the reaction SiBr2CH3* → SiBrCH3* + Br* on Si-terminated Mo3Si(110) by harmonic transition-state theory on rev-vdW-DF2 (remark: this method missed its lab check on barriers) → log10(k_f/s⁻¹) at 200 °C 10.8, log10(k_f/s⁻¹) at 300 °C 11.1, log10(k_f/s⁻¹) at 400 °C 11.4, log10 of the reverse reaction rate per site in s⁻¹ at unit coverages and 300 °C 10.9
bond scission of adsorbed CH3NCH that gives CH3N* and CH* on the Si-terminated (111) surface of CoSi2 by harmonic transition-state theory on RPBE//rev-vdW-DF2 → log10(k_f/s⁻¹) at 200 °C -3.6, log10(k_f/s⁻¹) at 300 °C -0.8, log10(k_f/s⁻¹) at 400 °C 1.2, log10 of the reverse reaction rate per site in s⁻¹ at unit coverages and 300 °C 9.7
SiH2F2_ads → SiHF2_ads + H_ads on silicon-terminated tetragonal WSi2(112) by harmonic transition-state theory on RPBE//rev-vdW-DF2 → log10(k_f/s⁻¹) at 200 °C 5.8, log10(k_f/s⁻¹) at 300 °C 6.7, log10(k_f/s⁻¹) at 400 °C 7.4, log10 of the reverse reaction rate per site in s⁻¹ at unit coverages and 300 °C -2.1, log10 γ at 300 °C, γ = reaction probability per gas-surface collision -9.4
Al(N(CH3)2)3F* → Al(N(CH3)2)3* + F* on the Al/Ir-terminated IrAl(110) surface by harmonic transition-state theory on optB88-vdW//rev-vdW-DF2 (remark: the same calculation in rev-vdW-DF2 missed its lab check on barriers) → log10(k_f/s⁻¹) at 200 °C 3.6, log10(k_f/s⁻¹) at 300 °C 5.4, log10(k_f/s⁻¹) at 400 °C 6.7, log10 of the reverse reaction rate per site in s⁻¹ at unit coverages and 300 °C 6.1
HCHO(a) → CH2(a) + O(a) on NiAl(110)-Al/Ni by harmonic transition-state theory on r2SCAN+rVV10//rev-vdW-DF2 (remark: the same calculation in rev-vdW-DF2 missed its lab check on barriers) → log10(k_f/s⁻¹) at 200 °C 6.9, log10(k_f/s⁻¹) at 300 °C 8.1, log10(k_f/s⁻¹) at 400 °C 8.9, log10 of the reverse reaction rate per site in s⁻¹ at unit coverages and 300 °C 1.8, log10 γ at 300 °C, γ = reaction probability per gas-surface collision 0.0
the reaction SiHF3* → SiF3* + H* on Si-terminated hexagonal MoSi2(10-11) by harmonic transition-state theory on rev-vdW-DF2 (remark: this method missed its lab check on barriers; the saddle is mainly another motion than the bond's breaking) → log10(k_f/s⁻¹) at 200 °C 6.9, log10(k_f/s⁻¹) at 300 °C 7.7, log10(k_f/s⁻¹) at 400 °C 8.2, log10 of the reverse reaction rate per site in s⁻¹ at unit coverages and 300 °C 2.2, log10 γ at 300 °C, γ = reaction probability per gas-surface collision -5.7
the reaction P2* → 2 P* on Ir(211) by harmonic transition-state theory on r2SCAN+rVV10//rev-vdW-DF2 (remark: the same calculation in rev-vdW-DF2 missed its lab check on barriers; a pose with a barely broken bond is lower) → log10(k_f/s⁻¹) at 200 °C 11.9, log10(k_f/s⁻¹) at 300 °C 12.1, log10(k_f/s⁻¹) at 400 °C 12.1
the reaction SiH2CH3* → CH3* + SiH2* on Si-terminated PtSi(011) (axes b < a < c) by harmonic transition-state theory on optB88-vdW//rev-vdW-DF2 (remark: the same calculation in rev-vdW-DF2 missed its lab check on barriers) → log10(k_f/s⁻¹) at 200 °C -1.2, log10(k_f/s⁻¹) at 300 °C 1.1, log10(k_f/s⁻¹) at 400 °C 2.7, log10 of the reverse reaction rate per site in s⁻¹ at unit coverages and 300 °C -0.6
reaction TaH(Cp)* → Ta(Cp)* + H* on N-terminated ε-TaN(10-11) by harmonic transition-state theory on optB88-vdW//rev-vdW-DF2 (remark: the same calculation in rev-vdW-DF2 missed its lab check on barriers) → log10(k_f/s⁻¹) at 200 °C 7.8, log10(k_f/s⁻¹) at 300 °C 8.8, log10(k_f/s⁻¹) at 400 °C 9.5, log10 of the reverse reaction rate per site in s⁻¹ at unit coverages and 300 °C 8.3
reaction Ir(cyclo[CCHCHCHCH])(C2H4)2* → Ir(C2H4)2* + cyclo[CCHCHCHCH]* on Si-terminated IrSi(011) (axes b < a < c) by harmonic transition-state theory on optB88-vdW//rev-vdW-DF2 (remark: the same calculation in rev-vdW-DF2 missed its lab check on barriers) → log10(k_f/s⁻¹) at 200 °C 3.0, log10(k_f/s⁻¹) at 300 °C 4.8, log10(k_f/s⁻¹) at 400 °C 6.1, log10 of the reverse reaction rate per site in s⁻¹ at unit coverages and 300 °C 3.2
decomposition of surface-bound C2H4 to 2 surface-bound CH2 fragments on the Rh(111) facet by harmonic transition-state theory on optB88-vdW//rev-vdW-DF2 (remark: the same calculation in rev-vdW-DF2 missed its lab check on barriers) → log10(k_f/s⁻¹) at 200 °C -0.6, log10(k_f/s⁻¹) at 300 °C 1.7, log10(k_f/s⁻¹) at 400 °C 3.4, log10 of the reverse reaction rate per site in s⁻¹ at unit coverages and 300 °C 4.2, log10 γ at 300 °C, γ = reaction probability per gas-surface collision -3.9
loss of one Cl atom from adsorbed Al(C2H5)Cl2 to the surface, forming Al(C2H5)Cl* and Cl*, on Al-terminated Al3Ti(110) by harmonic transition-state theory on rev-vdW-DF2 (remark: this method missed its lab check on barriers) → log10(k_f/s⁻¹) at 200 °C 10.7, log10(k_f/s⁻¹) at 300 °C 11.0, log10(k_f/s⁻¹) at 400 °C 11.3, log10 of the reverse reaction rate per site in s⁻¹ at unit coverages and 300 °C 12.4, log10 γ at 300 °C, γ = reaction probability per gas-surface collision 0.0
the reaction CHCHCHC* → CCHCHC* + H* on Ru(0001) by harmonic transition-state theory on optB88-vdW//rev-vdW-DF2 (remark: the same calculation in rev-vdW-DF2 missed its lab check on barriers) → log10(k_f/s⁻¹) at 200 °C 10.5, log10(k_f/s⁻¹) at 300 °C 11.0, log10(k_f/s⁻¹) at 400 °C 11.3, log10 of the reverse reaction rate per site in s⁻¹ at unit coverages and 300 °C 8.3
the reaction SiBr3CH3* → SiBr2CH3* + Br* on W(110) by harmonic transition-state theory on RPBE//rev-vdW-DF2 (remark: the reactant is unbound in this method, so this means little) → log10(k_f/s⁻¹) at 200 °C 11.8, log10(k_f/s⁻¹) at 300 °C 12.0, log10(k_f/s⁻¹) at 400 °C 12.1
reaction Ti(N(CH3)2)2(NH2)* → Ti(N(CH3)2)2* + NH2* on N/Ti-terminated TiN(100) by harmonic transition-state theory on rev-vdW-DF2 (remark: this method missed its lab check on barriers) → log10(k_f/s⁻¹) at 200 °C -2.8, log10(k_f/s⁻¹) at 300 °C -0.2, log10(k_f/s⁻¹) at 400 °C 1.6, log10 of the reverse reaction rate per site in s⁻¹ at unit coverages and 300 °C 8.7
C2* decomposition to 2 C* over platinum (111) by harmonic transition-state theory on optB88-vdW//rev-vdW-DF2 (remark: the same calculation in rev-vdW-DF2 missed its lab check on barriers; no saddle, as the path falls straight to the products) → log10(k_f/s⁻¹) at 200 °C 10.6, log10(k_f/s⁻¹) at 300 °C 10.9, log10(k_f/s⁻¹) at 400 °C 11.2, log10 of the reverse reaction rate per site in s⁻¹ at unit coverages and 300 °C 0.9
the reaction H2* → 2 H* on Si/Ti-terminated C54-TiSi2(131) (axes a < b < c) by harmonic transition-state theory on r2SCAN+rVV10//rev-vdW-DF2 (remark: the same calculation in rev-vdW-DF2 missed its lab check on barriers) → log10(k_f/s⁻¹) at 200 °C 8.2, log10(k_f/s⁻¹) at 300 °C 8.8, log10(k_f/s⁻¹) at 400 °C 9.2, log10 of the reverse reaction rate per site in s⁻¹ at unit coverages and 300 °C 8.9, log10 γ at 300 °C, γ = reaction probability per gas-surface collision -1.8
surface step H2O* + I* → HI* + OH* on the Al/Rh-terminated (110) face of RhAl by harmonic transition-state theory on RPBE//rev-vdW-DF2 → log10 of the forward rate constant in s⁻¹ at 200 °C, per site at unit coverages -1.0, log10 of the forward rate constant in s⁻¹ at 300 °C, per site at unit coverages 1.3, log10 of the forward rate constant in s⁻¹ at 400 °C, per site at unit coverages 3.0, log10 of the reverse reaction rate per site in s⁻¹ at unit coverages and 300 °C 12.4
AlCl2I(a) → AlClI(a) + Cl(a) on Al3Sc(111)-Al/Sc by harmonic transition-state theory on r2SCAN+rVV10//rev-vdW-DF2 (remark: the same calculation in rev-vdW-DF2 missed its lab check on barriers) → log10(k_f/s⁻¹) at 200 °C 8.8, log10(k_f/s⁻¹) at 300 °C 9.5, log10(k_f/s⁻¹) at 400 °C 10.0, log10 of the reverse reaction rate per site in s⁻¹ at unit coverages and 300 °C 9.5, log10 γ at 300 °C, γ = reaction probability per gas-surface collision 0.0
the reaction AlH2(acac)* → AlH2* + acac* on Al/Co-terminated CoAl(110), acac: acetylacetonate by harmonic transition-state theory on r2SCAN+rVV10//rev-vdW-DF2 (remark: the same calculation in rev-vdW-DF2 missed its lab check on barriers; a much lower path may exist; the slab's lower magnetic state isn't used) → log10(k_f/s⁻¹) at 200 °C -8.6, log10(k_f/s⁻¹) at 300 °C -5.2, log10(k_f/s⁻¹) at 400 °C -2.7, log10 of the reverse reaction rate per site in s⁻¹ at unit coverages and 300 °C 4.9, log10 γ at 300 °C, γ = reaction probability per gas-surface collision 0.0
splitting of surface-bound OH into adsorbed hydrogen and oxygen atoms on Ni/Si-terminated NiSi(111) by harmonic transition-state theory on rev-vdW-DF2 (remark: this method missed its lab check on barriers) → log10(k_f/s⁻¹) at 200 °C 3.9, log10(k_f/s⁻¹) at 300 °C 5.3, log10(k_f/s⁻¹) at 400 °C 6.3, log10 of the reverse reaction rate per site in s⁻¹ at unit coverages and 300 °C 1.1
surface reaction HCOOH_ads → COOH_ads + H_ads on single-crystal Mo(110) by harmonic transition-state theory on rev-vdW-DF2 (remark: this method missed its lab check on barriers) → log10(k_f/s⁻¹) at 200 °C 10.2, log10(k_f/s⁻¹) at 300 °C 10.8, log10(k_f/s⁻¹) at 400 °C 11.2, log10 of the reverse reaction rate per site in s⁻¹ at unit coverages and 300 °C 5.4, log10 γ at 300 °C, γ = reaction probability per gas-surface collision 0.0
SiH3OC(CH3)(CHC(CH3)(O))_ad → acac_ad + SiH3_ad on RuSi(110) (CsCl prototype, Ru/Si termination), acac: acetylacetonate by harmonic transition-state theory on RPBE//rev-vdW-DF2 (remark: a lower, chelated state may have been missed; it probably has a faster way to split) → log10(k_f/s⁻¹) at 200 °C 3.3, log10(k_f/s⁻¹) at 300 °C 5.0, log10(k_f/s⁻¹) at 400 °C 6.2
reaction cyclo[CCHCHCHCH]* → CHCHCHCHC* on Si-terminated TiSi(210) (axes b < c < a) by harmonic transition-state theory on rev-vdW-DF2 (remark: this method missed its lab check on barriers; a much lower path may exist) → log10(k_f/s⁻¹) at 200 °C -4.0, log10(k_f/s⁻¹) at 300 °C -0.9, log10(k_f/s⁻¹) at 400 °C 1.2, log10 of the reverse rate constant in s⁻¹ at 300 °C 1.1
dissociation of adsorbed Al(CH3CH(CH2)CH3)(CH3O) into adsorbed Al(CH3CH(CH2)CH3) and CH3O on Al-terminated Al3Ta(110) by harmonic transition-state theory on RPBE//rev-vdW-DF2 → log10(k_f/s⁻¹) at 200 °C 3.2, log10(k_f/s⁻¹) at 300 °C 4.7, log10(k_f/s⁻¹) at 400 °C 5.8, log10 of the reverse reaction rate per site in s⁻¹ at unit coverages and 300 °C 9.4
CHCO* fragmentation step giving CH* + CO* on an Ni(111) slab by harmonic transition-state theory on rev-vdW-DF2 (remark: this method missed its lab check on barriers) → log10(k_f/s⁻¹) at 200 °C 10.2, log10(k_f/s⁻¹) at 300 °C 10.8, log10(k_f/s⁻¹) at 400 °C 11.2, log10 of the reverse reaction rate per site in s⁻¹ at unit coverages and 300 °C 3.1
reaction Nb(N(CH3)2)2* → Nb(CH3NCH2)(N(CH3)2)* + H* on Si-terminated NbSi2(10-12) by harmonic transition-state theory on r2SCAN+rVV10//rev-vdW-DF2 (remark: the same calculation in rev-vdW-DF2 missed its lab check on barriers) → log10(k_f/s⁻¹) at 200 °C 3.1, log10(k_f/s⁻¹) at 300 °C 5.0, log10(k_f/s⁻¹) at 400 °C 6.3, log10 of the reverse reaction rate per site in s⁻¹ at unit coverages and 300 °C 2.5
the reaction Ru(CH3)Cl3* → RuCl3* + CH3* on Al-terminated RuAl(100) by harmonic transition-state theory on rev-vdW-DF2 (remark: this method missed its lab check on barriers; further bonds break past the saddle) → log10(k_f/s⁻¹) at 200 °C 1.2, log10(k_f/s⁻¹) at 300 °C 3.2, log10(k_f/s⁻¹) at 400 °C 4.6
reaction TaH2(Cp)* → TaH2* + (Cp)* on Si-terminated TaSi2(10-12) by harmonic transition-state theory on optB88-vdW//rev-vdW-DF2 (remark: the same calculation in rev-vdW-DF2 missed its lab check on barriers; the surface itself rearranges; the path may rise further; the barrier may be far too high, as the path may not begin at the reactant's lowest pose; only an estimate, as no saddle converged) → log10(k_f/s⁻¹) at 200 °C -13.3, log10(k_f/s⁻¹) at 300 °C -8.6, log10(k_f/s⁻¹) at 400 °C -5.3, log10 of the reverse reaction rate per site in s⁻¹ at unit coverages and 300 °C 8.0
reaction Cu(acac)* → Cu* + acac* on Cu(111), acac: acetylacetonate by harmonic transition-state theory on optB88-vdW//rev-vdW-DF2 (remark: the same calculation in rev-vdW-DF2 missed its lab check on barriers) → log10(k_f/s⁻¹) at 200 °C 6.3, log10(k_f/s⁻¹) at 300 °C 7.4, log10(k_f/s⁻¹) at 400 °C 8.2, log10 of the reverse reaction rate per site in s⁻¹ at unit coverages and 300 °C 11.7